DFT results

At the r²SCAN+rVV10 level, the reaction Si-O + HF → Si-F + H-O of one molecule with one Si-O bond in Na$_{2}$Si$_{2}$O$_{5}$ in non-crystalline form (for cleavage of an individual 1.57 Å Si–O bond chosen for a low-lying transition state, target Si bearing 4 O, departing O shared by 1 Si and 3 Na at 99°, 101° and 116° to that bond) (remark: this method missed its lab check on reaction energies; a learned potential made the glass; other bonds change too; the search is unsure in glasses with a metal; the molecule falls apart with no barrier; the attacked bond doesn't fully break) shows a free energy of reaction (each gas at 1 bar, 25 °C) of -0.51 eV, a free energy of reaction (each gas at 1 bar, 400 °C) of 0.08 eV and a free energy of reaction (each gas at 1 bar, 900 °C) of 0.84 eV.
At the r2SCAN level, Ti replacing Ni at the Σ3 (111)[1-10] symmetrical tilt grain boundary in C1 NiSi$_{2}$ (Γ = 1/0.88 atoms/nm²) (remark: not checked against measurements; a lower, rearranged form isn't counted) shows a Rice-Wang change in the work of separation per solute atom (negative if embrittling) (solute at its most stable site on either fracture surface) of 0.90 eV, a change in the work of separation per area (solute at its most stable site on either fracture surface) of 0.16 J/m² and a free-surface segregation energy from its most stable form, off the lattice sites beside an empty Ni site, in bulk NiSi2 (negative if bound) (solute at its most stable site on either fracture surface) of 0.00 eV.
At the r2SCAN level, Fe diffusion along the Σ7 (321)[-111] symmetric tilt grain boundary in fcc Al (remark: this method missed its lab check; metastable, as the host can rebuild around the defect) shows a migration barrier of the pair of substitutional Fe and a vacancy on Al sites (along [-111]) of 1.25 eV and a migration barrier of the pair of substitutional Fe and a vacancy on Al sites (along [1-45]) of 1.25 eV.
At the r²SCAN molecular dynamics level, a lattice Ga atom given an initial recoil energy in ordered In$_{0.5}$Ga$_{0.5}$As (CuAu-ordered ZB, knock-on atom with 4 As neighbours, 144-atom box at 0 K, recoil direction [-0.61 -1 0.69], 12° off the nearest bond, undeflected path passing 0.5 Å from the As atom 2.4 Å ahead) shows a farthest excursion of the struck atom (after a recoil of 6.91 eV) of 0.89 Å, a farthest excursion of the struck atom (after a recoil of 8.29 eV) of 0.95 Å, a farthest excursion of the struck atom (after a recoil of 9.95 eV) of 1.02 Å, a farthest excursion of the struck atom (after a recoil of 11.9 eV) of 1.20 Å, a farthest excursion of the struck atom (after a recoil of 14.3 eV) of 1.50 Å and a farthest excursion of the struck atom (after a recoil of 15.7 eV) of 1.66 Å.
According to r²SCAN with semicore states, an O atom (bonded to 2 In and 2 Zn at 1.96 to 2.19 Å) in a-In–Ga–Zn–O with cation ratio In:Ga:Zn = 1:1:4 (melt-quench model no. 5, without defects) (remark: such values missed their lab check; a learned potential made the glass) has a quadrupole coupling C_Q of ¹⁷O of -1.79 MHz.
At the HSE06 level, Y on Ga's site in zinc-blende GaP in F-43m (in its lowest form at each charge) (remark: not checked against measurements) shows an isotropic principal value of the elastic dipole (positive if it expands the crystal) (charge 0) of 10.7 eV.
According to optB88-vdW//rev-vdW-DF2, NH$_{2}$NH(ads) → NHNH(ads) + H(ads) on the Pt(111) surface (remark: the same calculation in rev-vdW-DF2 missed its lab check) has an activation barrier from the adsorbed reactant of 1.00 eV.
At the HSE06 level, S on As's site next to a vacancy of As in zinc-blende GaAs in F-43m (net spin 0 μB at charge 0 and 1 μB at charge -1) (remark: the same atoms are lower as another defect; it has rearranged away from the named sites; one vibration describes it poorly; such barriers missed their lab check, and real ones can be far lower) shows a classical capture barrier from the configuration-coordinate curves (electron capture at charge 0) of 0.10 eV, a Marcus capture barrier (electron capture at charge 0) of 0.01 eV and a Marcus capture barrier (hole capture at charge -1) of 0.02 eV.
At the ωB97M-V//r²SCAN+rVV10 level, the reaction Fe(CO)5 → Fe(CO)4* + CO (neutral ligand's displacement) on hydroxylated m-HfO$_{2}$(-111), OH_t = 2.3 nm⁻² and OH_br = 2.3 nm⁻² (t = terminal, br = bridging) (1.31 nm² slab cell) (remark: not checked against measurements) shows an overall barrier (largest rise from any state to a later one, desorption included) of 1.53 eV.
At the r²SCAN+rVV10 level, an O atom (in C9H17N2O3Ti; bonded to O and C; accepting an H bond from O) of the adsorbed product of the step O-Ti(C5H5)(NMe2)2* + O3 → O-Ti(NMe2)2(C5H5O3)* (earlier: TiCp(NMe2)3 binds at O-H and loses NMe2 as HNMe2) on hydroxylated α-cristobalite SiO$_{2}$(101) (single silanols, 4.9 OH/nm²) (θ = 0.61 nm⁻²) (remark: the product may have lower forms) shows a bond length O-O of 1.44 Å, a bond length O-C of 1.45 Å, a hydrogen-bond length from H to its acceptor (accepted from O) of 1.82 Å and a height above the adsorbate-free surface's top heavy atom of 2.0 Å.
At the LAK on r²SCAN geometries level, an O atom (bonded to 4 In; 3.55 Å from the defect) at an O vacancy with one H 2.3 Å away (charge -1; as H on metal; the missing O was bonded to 1 In and 2 Ga; the metals nearest to the vacant site are Ga at 1.7 Å, In at 1.7 Å, Ga at 2.2 Å, Zn at 3.2 Å and In at 3.2 Å) in amorphous In-Ga-Zn oxide (In:Ga:Zn = 2:1:1) (remark: such values missed their lab check; a learned potential made the glass; it may ionize in a larger cell; metals trap two of the electrons, and in HSE06 such forms are almost never as stable as charge +1) shows a quadrupole coupling C_Q of ¹⁷O of -2.36 MHz.
According to optB86b-vdW on r²SCAN geometries, vacancy-assisted platinum migration in cubic niobium(IV) carbide in Fm-3m (on the C sublattice, in a pair with one C vacancy) (remark: not checked against measurements; activation energies built on it missed their lab check) has a migration barrier (in all three dimensions) of 3.10 eV and a top of the highest hop in which the guest moves (above the lowest guest-vacancy pair) of 2.63 eV.
At the HSE06 level, a beryllium dopant on a boron site in hexagonal boron nitride (at the measured lattice, charge 0, spin 1/2, about C2v symmetry, nucleus: N with 3 B at 1.44 to 1.47 Å, 4.45 Å from the atom with the most spin) shows a principal ¹⁴N hyperfine value (smallest in size) of -0.59 MHz, a principal ¹⁴N hyperfine value (middle in size) of -0.72 MHz, a principal ¹⁴N hyperfine value (largest in size) of 9.25 MHz and a core-polarization part of the isotropic ¹⁴N hyperfine coupling of -3.37 MHz.
At the HSE06-D3(BJ) on r²SCAN+rVV10 geometries level, a bilayer of PtSSe (Se-Pt-S from the bottom) on GaS sliding from AbbA BaC to AbbA CbA stacking (sites lettered from the bottom, anions in capitals, strained to a common lattice) (remark: not checked against measurements) shows a change in the electrostatic potential step (vacuum above minus below) of -54.2 mV and a switchable 2D polarization (half the magnitude of the change in the vertical dipole per area) of 0.240 pC/m.
According to r2SCAN, the (100) surface of BaZrO3 in Pm-3m (cubic perovskite structure, 16.8 Å slab, relaxed in the 1×1 cell, cut between atomic planes 2.10 Å apart, with Zr and O outermost on one side and Ba and O on the other, on the side cut with Zr and O outermost, for the outermost O atom) (remark: may depend on the slab's thickness) has an outward displacement from the bulk site of -0.08 Å, a lateral displacement from the bulk site of 0.00 Å, a Bader charge of -1.38 e and a shortest O-Zr distance of 2.103 Å.
According to LAK on r²SCAN geometries, an O atom (bonded to 4 In at 2.13 to 2.40 Å) in amorphous oxide of In and Zn in the atomic ratio 2:1 (melt-quench model no. 7, without defects) (remark: such values missed their lab check; a learned potential made the glass) has a quadrupole coupling C_Q of ¹⁷O of 2.00 MHz.
At the r2SCAN level, Cl$_\text{i}$ diffusion in tetragonal Al1 N2 Ti1 in I4$_{1}$/amd (ground state Cl on a N site with the N kicked out, highest saddle point for in-plane migration in (001), Cl coordinated by 2 Al, 4 N and 3 Ti, host N displaced from lattice sites) shows a shortest Cl-Al distance of 2.06 Å, a shortest Cl-N distance of 2.15 Å, a shortest Cl-Ti distance of 2.19 Å and a distance of Cl from the nearest ideal N site (a vacated one) of 0.81 Å.
According to r²SCAN+rVV10 on rescaled PBEsol geometries, the Co solute atom at the (111) surface of cubic iridium in Fm-3m (unreconstructed stepped (332) surface, 12.5 Å wide terraces, close-packed B steps with triangular microfacets, one first-layer Ir at the terrace center replaced by Co every 8.1 Å parallel to the step) has a magnetic moment of Co of 2.0 μB.
At the DD-RSH-CAM level, the boron interstitial in cubic ordered In$_{0.25}$Al$_{0.75}$P in P-43m (chemically ordered alloy) (remark: a lower state may be missing; a charge may not be stable; this method missed its lab check on levels) shows an emission width at 300 K (hole capture at charge 0) of 0.24 eV.
According to r²SCAN ΔSCF, a substitutional rhenium impurity in cubic diamond (carbon) (charge -1, atom: C with 3 C at 1.50 Å and 1 Re at 1.84 Å, 1.8 Å from the defect) (remark: such values missed their lab check; one k-point can split like atoms by about 0.3 eV) has a core-level C 1s binding-energy shift (relative to the perfect crystal) of -2.68 eV, an initial-state part of the C 1s shift (relative to the perfect crystal) of -2.54 eV and a final-state (screening) part of the C 1s shift (relative to the perfect crystal) of -0.14 eV.
According to r²SCAN-D4//ωB97X-D3(BJ), the gas-phase dissociative ionization e⁻ + Ge(NMe2)2 → Ge(NMe2) + NMe2⁺ (rearranged) + 2 e⁻ (remark: not checked against measurements) has a thermochemical threshold energy at 0 K of 8.68 eV.
According to r2SCAN, oxygen vacancy near the a-Hf$_{0.5}$Zr$_{0.5}$O$_{2}$/a-SiO$_{2}$ interface (1.9 Å into the amorphous Hf0.5Zr0.5O2 from interface 1, total charge +1, reaction: H in the O vacancy → the vacancy + H on a nearby anion) (remark: one path at one site in one model; the products have a lower arrangement; not checked against measurements) has a reverse barrier of 0.35 eV and a reaction energy (final less initial state) of 2.48 eV.
According to RPBE ΔSCF on r²SCAN+rVV10 geometries, a surface Cu atom (bonded to H and 9 Cu, and to Si of the adsorbate; 0.1 Å above the adsorbate-free surface's top heavy atom; one of 2 alike) beside intact adsorbed SiH2(NHtBu)2 on bare Cu(111) (coverage 0.67 per nm²) (remark: its lab check passed, but had no case like this) has a core-level Cu 2p3/2 binding energy (from the Fermi level, calibrated to one measured line) of 933.28 eV and a core-level Cu 2p3/2 binding-energy shift (relative to the substrate's own line) of 0.47 eV.
According to LAK on r²SCAN geometries, an O atom (bonded to 2 In and 1 Ga; 2.37 Å from the defect) at interstitial H (charge -1; as H on metal; nearest metals Ga at 1.7 Å, In at 2.0 Å, Ga at 2.6 Å, In at 3.6 Å and Ga at 3.7 Å) in amorphous In-Ga oxide (In:Ga = 3:1) (remark: such values missed their lab check; a learned potential made the glass; usually not the lowest form at this charge) has a quadrupole coupling C_Q of ¹⁷O of 5.51 MHz.
According to harmonic transition-state theory on rev-vdW-DF2, Al(CH$_{3}$)$_{3}$Cl(ads) → Al(CH$_{3}$)$_{3}$(ads) + Cl(ads) on the W(110) surface (remark: this method missed its lab check on barriers; a bond is so stretched that an adsorbate may be little more than its pieces; only an estimate, as no saddle converged; further bonds break past the saddle) has a log10 of the forward rate constant in s⁻¹ (200 °C) of 9.9, a log10 of the forward rate constant in s⁻¹ (300 °C) of 10.3 and a log10 of the forward rate constant in s⁻¹ (400 °C) of 10.6.
At the HSE06 on r²SCAN geometries level, an O atom (bonded to 1 Ga and 3 Zn; 3.03 Å from the defect) at interstitial H (charge +1; as a hydroxyl; nearest metals Ga at 2.4 Å, Zn at 2.4 Å, Zn at 2.5 Å, Zn at 2.9 Å and Zn at 3.0 Å) in amorphous oxide of Ga and Zn in the atomic ratio 1:2 (remark: such values missed their lab check; a learned potential made the glass; includes a lasting rearrangement of the glass; the sign means little, as η is near 1) shows a quadrupole coupling C_Q of ¹⁷O of -2.52 MHz.
At the r2SCAN level, a periodically ordered alloy containing 1 S_P per 8 P lattice sites in indium(III) phosphide in F-43m (In$_{8}$P$_{7}$S (F-43m), uncharged cell, stretched in the [111] direction with all other strains free to relax) shows a transverse strain (perpendicular to the load and to [1-10], at 1% tensile strain) of -0.3 %, a transverse strain (perpendicular to the load and to [1-10], at 2.5% tensile strain) of -0.7 %, a transverse strain (perpendicular to the load and to [1-10], at 5% tensile strain) of -1.3 %, a transverse strain (perpendicular to the load and to [1-10], at 7.5% tensile strain) of -1.8 %, a transverse strain (perpendicular to the load and to [1-10], at 10% tensile strain) of -2.3 % and a transverse strain (perpendicular to the load and to [1-10], at 12.5% tensile strain) of -2.6 %.
According to PBEsol, a cobalt dopant on a silicon site in zincblende Ge$_{0.5}$Si$_{0.5}$ in F-43m (modeled as ordered, uncharged defect, 1 unpaired e⁻) (remark: rough, as its electronic state depends on the k-points) has a distance from Co to Ge (the 3 nearest Ge) of 2.28 Å, a stretching force constant between Co and Ge (the 3 nearest Ge) of 7.3 eV/Å², a distance from Co to Ge (the 4th nearest Ge) of 2.29 Å and a stretching force constant between Co and Ge (the 4th nearest Ge) of 7.9 eV/Å².
At the DD-PBE0 on HSE06 geometries level, an aluminum dopant on a zirconium site paired with a scandium dopant on a hafnium site in ordered Hf$_{0.5}$Zr$_{0.5}$O$_{2}$ in Pc (polar orthorhombic phase, Hf and Zr in alternate (001) planes, charge -1, spin 1/2, about C1 symmetry, nucleus: Zr with 7 O at 2.03 to 2.31 Å, 4.72 Å from the atom with the most spin) (remark: this charge is never the stable one; the isotropic part is numerically unsure by about 3 MHz; the isotropic part lacks core polarization) shows an isotropic ⁹¹Zr hyperfine coupling a of -2.77 MHz.
According to r2SCAN, magnesium and niobium co-doped o-HfO$_{2}$ (Pbcn), dopant contents 3.12% Mg and 6.25% Nb of cation sites (fully relaxed Hf$_{29}$Nb$_{2}$MgO$_{64}$ supercell, one special quasi-random structure) (remark: not checked against measurements) has an energy relative to the polar Pca21 phase of 10.4 meV per formula unit.
According to RPBE//rev-vdW-DF2, the reaction Hf(CH3O)(MeCp)2(CH3)* + H* → Hf(MeCp)2(CH3)* + CH3OH* on Hf/N-terminated HfN(100) (remark: the barrier may be far too high, as the path may not begin at the reactant's lowest pose) has an activation barrier from the separately adsorbed reactants of 2.98 eV.
According to RPBE//rev-vdW-DF2, N2 adsorbed on Mo(110) precovered with 2.3 acac per nm² (1.75 nm² cell, acac: acetylacetonate) (remark: the same calculation in rev-vdW-DF2 missed its lab check on clean surfaces; the layer rearranges into a higher form than its reference, and a lower one may exist; the layer has a lower arrangement that the search missed) has an adsorption energy (negative if bound) of -0.28 eV.